DFT results

We ran PBEsol on r²SCAN geometries on Au in solid solution in iridium monosilicide (space group Pnma, No. 62) (chemical potentials bounded by the elemental phases or spontaneous vacancy formation, competing compounds not considered) (remark: the same calculation in r2SCAN missed its lab check) and found that its equilibrium activation energy of diffusion by Si vacancies, from its most stable site (Ir-rich) is 3.64 eV and its equilibrium activation energy of diffusion by Si vacancies, from its most stable site (Si-rich) is 8.01 eV.
When Bi in solid solution in titanium monosilicide (space group Pnma, No. 62) (chemical potentials bounded by the elemental phases or spontaneous vacancy formation, competing compounds not considered) is calculated with optB86b-vdW on r²SCAN geometries (remark: the same calculation in r2SCAN missed its lab check; this route is in doubt), the equilibrium activation energy of diffusion by Si vacancies, from its most stable site (Ti-rich) is 3.66 eV and the equilibrium activation energy of diffusion by Si vacancies, from its most stable site (Si-rich) is 5.20 eV.
We ran RPBE on r²SCAN geometries on Sb in solid solution in cobalt disilicide (space group Fm-3m, No. 225) (chemical potentials bounded by the elemental phases or spontaneous vacancy formation, competing compounds not considered) (remark: the same calculation in r2SCAN missed its lab check; this route is in doubt) and found that its equilibrium activation energy of diffusion by Si vacancies, from its most stable site (Co-rich) is 2.62 eV and its equilibrium activation energy of diffusion by Si vacancies, from its most stable site (Si-rich) is 3.24 eV.
When Ni in solid solution in ruthenium monosilicide (space group Pm-3m, No. 221) (chemical potentials bounded by the elemental phases or spontaneous vacancy formation, competing compounds not considered) is calculated with RPBE on r²SCAN geometries (remark: the same calculation in r2SCAN missed its lab check; may not be converged with the cell's size; this route is in doubt), the equilibrium activation energy of diffusion by Si vacancies, from its most stable site (Ru-rich) is 2.75 eV and the equilibrium activation energy of diffusion by Si vacancies, from its most stable site (Si-rich) is 3.95 eV.
We ran PBEsol on r²SCAN geometries on Be in solid solution in rhodium monosilicide (space group Pnma, No. 62) (chemical potentials bounded by the elemental phases or spontaneous vacancy formation, competing compounds not considered) (remark: the same calculation in r2SCAN missed its lab check) and found that its equilibrium activation energy of diffusion by Si vacancies, from its most stable site (Rh-rich) is 2.33 eV and its equilibrium activation energy of diffusion by Si vacancies, from its most stable site (Si-rich) is 4.92 eV.